First-principles data

Within HISS, HfLi₂Au₂Hg (Cm) (remark: doubtful: the cell and its end members may not have kept one structure) is found to have a formation energy referenced to the C2/m phases of HfAu₄Hg and HfLi₄Hg of -213.6 meV atom⁻¹.